Simulation summary

Formula	Theory	Result
Hg0.3125Cd0.6875S0.125Te0.875/Hg0.1875Cd0.25Mg0.5625Se0.375Te0.625 on CdTe(001)	HSE06+SOC	conduction band step from Hg0.3125Cd0.6875S0.125Te0.875 to Hg0.1875Cd0.25Mg0.5625Se0.375Te0.625 0.549 eV; valence band step from Hg0.1875Cd0.25Mg0.5625Se0.375Te0.625 to Hg0.3125Cd0.6875S0.125Te0.875 0.415 eV; calculated band gap Eg of Hg0.3125Cd0.6875S0.125Te0.875 0.569 eV; calculated band gap Eg of Hg0.1875Cd0.25Mg0.5625Se0.375Te0.625 1.533 eV
TiSi (001)/SnSb2Te4 (0001) junction	r2SCAN+rVV10	shortest distance across the interface 2.71 Å; interface dipole -0.30 eV